Within HSE06, rocksalt BaSe is found to have a high-frequency dielectric constant of 4.67. As measured, it has an electronic permittivity of 4.9 (rock-salt).